Formula; Case; Functional; Remark; Result
(101) surface of α-cristobalite SiO2 with 4.9 Q³ silanols/nm²; band of the antisymmetric C-H stretch of CH3 bonded to Al (4 modes per cell) at the reacting site after the step O-SiMe3* + AlMe3 → O-AlMe2* + SiMe4 (earlier: SiMe3(NMe2) binds at O-H and loses NMe2 as HNMe2), cell area 1.6 nm²; rev-vdW-DF2; the product may have lower forms; mean bond distance of the stretching bonds 1.105 Å
β-Si3N4(0001) surface terminated with 6.0 NH2 and 6.0 NH per nm²; band of the C-H stretch of CH3 bonded to N (one mode per cell) at the reacting site before the step N-Hf(NH2)(NEtMe)2* + NH3 → N-Hf(NH2)2(NEtMe)* + HNEtMe (earlier: Hf(NEtMe)4 binds at N-H and loses NEtMe as HNEtMe, then NH3 replaces the grafted group's NEtMe with NH2, releasing HNEtMe), cell area 1.5 nm²; PBEsol; -; mean bond distance of the stretching bonds 1.104 Å
hydroxylated m-HfO2(-111) (2.3 terminal OH and 2.3 μ-OH per nm²); band of the O-H stretch of weakly hydrogen-bonded OH bonded to Hf (2 modes per cell) at the reacting site after the step Mo(CO)6 → Mo(CO)5* + CO, cell area 1.3 nm²; r2SCAN+rVV10; the product may have lower forms; "mean bond distance of the stretching bonds 0.962 Å; Cartesian interatomic force constant along the bond 49.4 eV/Å²; H···O hydrogen-bond length 2.51 Å"
Ir(111) (clean); band of the Ir-H stretch of IrH bonded to 9 Ir (2 modes per cell) at the reacting site after the step H2 → H* + H* (H2 dissociates at a bond to H), cell area 1.0 nm²; rev-vdW-DF2; the product may have lower forms; mean bond distance of the stretching bonds 1.606 Å